DFT results

With DFT-r2SCAN, we obtain for HfZr2O6 [Pnnm] a calculated band gap of 4.24 eV. With r²SCAN+rVV10, we obtain for LiAgO [I4/mmm] a heat of formation of -1.12 eV per atom. With DFT-HSE06, we obtain for Sc<sub>3</sub>TaO<sub>7</sub> [Cmcm] a calculated smallest valence-to-conduction band separation at the same k-point of 5.14 eV, a calculated band-gap energy (incl. SOC) of 5.06 eV, a theoretical density of 5.66 g/cm3 and an energy relative to competing phases of 161 meV per atom. Calculations on Dy11S16 [P21212] with DFT-r2SCAN (remark: 4f levels left out) yield a calculated band gap of 0.00 eV. Calculations on RbGeIO<sub>6</sub> [P312] with an optimally tuned hybrid with spin-orbit coupling yield a calculated band gap of 6.26 eV. Calculations on Ba<sub>3</sub>Ta<sub>4</sub>O<sub>12</sub>F<sub>2</sub> [R-3m] with DFT-r2SCAN yield a theoretical density of 7.36 g/cm3, an energy relative to competing phases of 68 meV per atom and a cohesive energy of 6.86 eV per atom. Calculations on the (102) surface of YMoC2 [Pnma] with DFT-PBEsol yield an electron work function of 3.43 eV. Calculations on Pb<sub>18</sub>ZrTiO<sub>22</sub> [I4] with HSE06+D3 yield a calculated band gap of 2.33 eV.